r2SCAN+rVV10 predicts that NdCdOBr3 in R-3m, rhombohedral (temperature: 300) has an isotope-pure κph at T = 300 K, averaged over directions (BTE, r2SCAN) of 3.65 W/m-K, a Γ_4ph/Γ_total of heat-carrying phonons at 300 K (r2SCAN, BTE) of 10 % and a Λ at κ_cum/κL = 0.5 (r2SCAN phonon BTE, 300 K) of 31.6 nm.
DFT (r2SCAN) gives PbB2O3F2 in P31m, trigonal an isotope-pure κph at T = 300 K, averaged over directions (BTE, r2SCAN) of 9.33 W/m-K and a Γ_4ph/Γ_total of heat-carrying phonons at 300 K (r2SCAN, BTE) of 12 %.
DFT (r2SCAN) predicts that Ga2GeO5 in C2/c, monoclinic has an isotope-pure κph at T = 300 K, averaged over directions (BTE, r2SCAN) of 7.30 W/m-K and a Γ_4ph/Γ_total of heat-carrying phonons at 300 K (r2SCAN, BTE) of 8 %.
DFT (r2SCAN) gives Na3SbO4 in P2/c, monoclinic an isotope-pure κph at T = 300 K, averaged over directions (BTE, r2SCAN) of 3.36 W/m-K and a Γ_4ph/Γ_total of heat-carrying phonons at 300 K (r2SCAN, BTE) of 17 %.
DFT (r2SCAN) predicts that LiRhF4 in I41md has an isotope-pure κph at T = 300 K, averaged over directions (BTE, r2SCAN) of 5.25 W/m-K and a Γ_4ph/Γ_total of heat-carrying phonons at 300 K (r2SCAN, BTE) of 13 %.